## HfGeO₄ (space group Cmmm, no. 65), (010) surface, film thickness 10.0 Å
DFT-PBE results
remark: doubtful
computed E_gap: 0.87 eV

## SnGeSi (space group C2/m), (100) surface, 12.4 Å film, hydrogen-capped
DFT (r2SCAN) results
computed E_gap: 0.69 eV

## ordered W₀.₅Mo₀.₅Te₂ (space group Cm, no. 8), sheet, 2 layers thick
rVV10 results
computed E_gap: 0.95 eV

## NaCl-type NaBr, (110) surface, film thickness 12.6 Å
HSE06@PBE results
computed E_gap: 4.81 eV
experiment: bulk NaBr (Fm-3m): band gap = 7.4 eV

## LuAl3O6 (space group R-3)
DFT-PBE results
computed E_gap: 4.60 eV

## ZnO (space group F4̄3m, no. 216)
HSE06@PBE results
computed E_gap: 2.45 eV
experiment: band gap = 3.27 eV (zinc blende)

## TiRuO4 (space group Cmmm), (010) surface, 6.7 Å film
DFT (LDA) results
computed E_gap: 0.00 eV

## TaVNb₂O₁₀ (space group Cm, no. 8)
hybrid DFT (HSE06) results
computed E_gap: 2.27 eV